Simulation summary

| compound | space group | case | functional | remark | result | measured |
|---|---|---|---|---|---|---|
| mercury selenide HgSe | #62 | 2D slab, 1-layer | HISS | - | computed band gap 2.04 eV | bulk HgSe (F-43m): band gap = 0.0 eV (zero-gap material) |
| tungsten boride WB | #15 | - | HSE12s | - | density of states within about 0.4 eV of the Fermi level 0.304 states/eV per atom | - |
| VLiSi$_2$O$_6$ pyroxene | - | (0 0 1) facet, 4.9 Å thick | GGA-PBEsol | - | largest spin moment on one atom 1.521 μB | - |
| titanium rhodium arsenide TiRh$_5$As | #123 | - | r²SCAN+SOC | - | density of states within about 0.4 eV of the Fermi level 0.750 states/eV per atom | - |
| Na3Ca3AlP4 | P63mc | Se substituting for P (4-fold site), 1 in 16 | HSE | doubtful: it includes the strain energy of another functional's geometry | substitution energy -0.17 eV | - |
| lithium oxide Li$_2$O | - | (311) thin film, thickness ~14 Å, Ag replacing the outermost Li atoms | HSEsol | - | ionization energy 5.15 eV | - |
| WNb$_6$CN$_6$ | #156 | - | GGA-PBEsol | - | elastic constant C33 822.2 GPa; elastic constant C44 238.3 GPa; Poisson's ratio (Hill average) 0.224 | - |
| ordered Hg$_{0.2}$Zn$_{0.8}$Se$_{0.4}$Te$_{0.6}$ | #160 | (11$\bar{2}$0) facet, 8.5 Å thick | EV93 | - | ionization energy 5.00 eV | - |
| Rh-Ni-Al compound Rh$_2$NiAl$_4$ | #166 | - | SevenNet-l3i5 (machine-learned potential) | - | volume 14.5 Å³ per atom | - |
| Nb-Zn-Al compound Nb$_2$ZnAl$_3$ | #194 | (10$\bar{1}$0) facet, 13.3 Å thick | MS1 | - | density of states within about 0.2 eV of the Fermi level 0.482 states/eV per atom | - |
| Mg-Zn-In compound Mg$_2$ZnIn$_8$ | #123 | neutral oxygen interstitial defect, 33-atom cell, chemical potentials of the pure elements | GGA-PBEsol | - | formation energy -2.73 eV | - |
| MnIrCoAl | F-43m | - | r²SCAN | - | bulk modulus 204 GPa | - |
| Ba-Zn-Ga compound BaZnGa | #62 | - | vdW-DF-cx | - | density of states within about 0.4 eV of the Fermi level 0.642 states/eV per atom | - |
| Pd-Ag compound Pd$_5$Ag | #12 | - | r²SCAN | - | bulk modulus 168 GPa | - |
| SbSe$_2$ | #164 | 2D slab, 5-layer | rVV10 | - | density of states within about 0.2 eV of the Fermi level 0.659 states/eV per atom | - |
| strontium rhodium antimonide Sr$_2$Rh$_3$Sb$_4$ | #69 | - | GGA-PBEsol | - | volume 22.8 Å³ per atom | - |